{"compound": "SnSe", "space_group": "#156", "method": "vdW-DF-cx", "magnetic moment [μB/atom]": 0.00}
{"compound": "Li2MgF4", "space_group": "#74", "method": "r²SCAN", "volume per atom [Å³/atom]": 10.0}
{"compound": "inverse perovskite Pr3InN", "method": "PBE", "calculated density [g cm⁻³]": 6.93, "signed distance to the hull of all other phases (positive above) [meV atom⁻¹]": -101, "DOS(EF) [per eV per atom]": 0.40}
{"compound": "CsFe2P2", "space_group": "#139", "method": "r²SCAN", "formation energy per atom [eV per atom]": -0.49}